Calculated properties

PbZnCu2Te4 [Aem2] / MACE-MPA-0 (machine-learned potential) / mean atomic volume 30.8 A^3/atom
Ga5NAs3Sb [Cm], on the lattice of In5NAs3Sb / v2-sregTM (remark: doubtful: a control may not isolate what it is meant to, or may not be quite as described) / density of electronic states g(E) within roughly 0.2 eV on either side of the Fermi level 0.164 states/eV per atom